DFT results

Within r²SCAN, vacancy-mediated Ca diffusion in orthorhombic TiSi2 [No. 63] (replacing silicon, paired with a silicon vacancy, with a < c < b) is found to have a Bader charge on Ca in the most stable configuration of 1.15 e, a m_Ca, lowest-energy state of 0 Bohr magnetons, a defect relaxation volume in the ground state of 6.8 Å³, a shortest Ca–Ti interatomic distance in the most stable configuration of 2.65 Å and a shortest Ca–Si interatomic distance in the most stable configuration of 2.81 Å.
Within r²SCAN, Ca_Rh in orthorhombic RhSi [No. 62] is found to have a Ca Bader charge of 1.21 e, a μ(Ca) of 0 Bohr magnetons, a relaxation volume ΔV_rel of 13.1 Å³, a closest Ca-Si contact of 2.64 Å and a closest Ca-Rh contact of 2.81 Å.